First-principles data

r²SCAN predicts that the (S(O)–F(i)) defect complex in quartz (O2Si) (P3_221, No. 154) (defect charge of -1) (remark: such values missed their lab check) has an initial-state shift in O 1s core-electron binding energy (ΔCEBE) from its perfect-crystal value, for a single atom 4.3 Å from the defect center of -0.77 eV and an initial-state shift in O 1s core-electron binding energy (ΔCEBE) from its perfect-crystal value, for a single atom 4.8 Å from the defect center of -0.72 eV.

r²SCAN predicts that the (C(O)–Zr(Hf)) defect complex in monoclinic HfO2 (q = -2, 4-fold coordinated O site, host O–Hf bond lengths 2.14–2.25 Å) (remark: such values missed their lab check) has an initial-state O 1s core-level binding energy shift relative to the pristine crystal for an atom 3.2 Å from the defect center (higher value of 2 inequivalent site types at that distance) of -0.48 eV, an initial-state shift in O 1s core-electron binding energy (ΔCEBE) from its perfect-crystal value, for a single atom 3.4 Å from the defect center of -0.49 eV, an initial-state shift in O 1s core-electron binding energy (ΔCEBE) from its perfect-crystal value, for a single atom 3.5 Å from the defect center of -0.43 eV, an initial-state shift in O 1s core-electron binding energy (ΔCEBE) from its perfect-crystal value, for a single atom 3.9 Å from the defect center of -0.38 eV and an initial-state shift in O 1s core-electron binding energy (ΔCEBE) from its perfect-crystal value, for a single atom 4.6 Å from the defect center of -0.60 eV.

r²SCAN gives Os(Al) in sapphire (Al2O3) (defect charge of -1) (remark: such values missed their lab check) an initial-state ΔEB(O 1s) w.r.t. perfect crystal (avg. of 3 atoms at r = 2.1 Å from defect center, lower-valued of 2 site types at this r) of -0.65 eV, an oxygen 1s initial-state chemical shift in binding energy, referenced to the perfect lattice and averaged over the 3 atoms in the higher-valued of 2 distinct sets lying 2.1 Å from the centre of the defect of -0.33 eV and an initial-state O 1s core-level binding-energy shift relative to the perfect crystal, averaged over 3 atoms 3.3 Å from the defect center of -0.37 eV.